{"compound": "monoclinic NbV7Te8", "space_group": "C2/m", "method": "HSE06", "calculated band gap with SOC [eV]": 0.76}
{"compound": "monoclinic Y11Sb5O28", "space_group": "Pm", "method": "HSE06", "calculated band gap with SOC [eV]": 3.62}
{"compound": "Li2Ca2NdYF12", "space_group": "Pc", "method": "r2SCAN0", "remark": "4f levels left out", "calculated band gap with SOC [eV]": 11.69}
{"compound": "orthorhombic GaTi4SbO12", "space_group": "Immm", "method": "r2SCANh", "calculated band gap with SOC [eV]": 3.07, "theoretical density [g/cc]": 5.08, "decomposition energy (negative if stable) [meV atom⁻¹]": 5}
{"compound": "orthorhombic HgW6O18", "space_group": "Pmc21", "method": "HSE06", "calculated band gap with SOC [eV]": 0.72, "theoretical density [g/cc]": 7.28, "decomposition energy (negative if stable) [meV atom⁻¹]": 29}
{"compound": "monoclinic Cs2AgCu2Fe2TaSe8", "space_group": "P2", "method": "HSE06", "calculated band gap with SOC [eV]": 1.39}
{"compound": "rhombohedral Lu6CdSnO12", "space_group": "R3", "method": "r2SCAN", "calculated band gap with SOC [eV]": 3.44}
{"compound": "monoclinic NaHg6InSi4O4F24", "space_group": "C2", "method": "HSEsol", "calculated band gap with SOC [eV]": 2.96, "theoretical density [g/cc]": 6.91, "decomposition energy (negative if stable) [meV atom⁻¹]": 79}
{"compound": "Ba2Mn2Zn2As2Te3", "space_group": "I-4m2", "method": "HSE06", "calculated band gap with SOC [eV]": 1.26, "theoretical density [g/cc]": 5.59}
{"compound": "TlSr4Hf12TaO32", "space_group": "P1", "method": "HSE06", "calculated band gap with SOC [eV]": 4.77, "theoretical density [g/cc]": 8.97, "decomposition energy (negative if stable) [meV atom⁻¹]": 8}
{"compound": "orthorhombic Hf7Co6Cu2Sb8", "space_group": "Imm2", "method": "HSE06", "calculated band gap with SOC [eV]": 1.05}